DFT results

Q: What does r2SCAN meta-GGA give for CSi [P6$_{3}$mc] (4H phase, strain applied normal to the (0001) plane with in-plane lattice vectors fixed)?
A: The length of the most stretched Si–C bond at 0% tensile strain is 1.894 Å, the length of the most stretched Si–C bond at 1.2% tensile strain is 1.912 Å, the length of the most stretched Si–C bond at 3% tensile strain is 1.941 Å, the length of the most stretched Si–C bond at 6% tensile strain is 1.996 Å, the length of the most stretched Si–C bond at 9% tensile strain is 2.061 Å and the length of the most stretched Si–C bond at 12% tensile strain is 2.139 Å.